Formula  Symmetry  Case  Functional  CBM effective mass [m_0]
GeSiN2O  P21, #4  (100) plane strained biaxially by +1.5%  revPBE+D3(BJ)-ATM  0.43
BiSb5Se9  -  nanosheet, +1.6% in-plane uniaxial strain perpendicular to the shortest lattice vector  PBEsol  0.11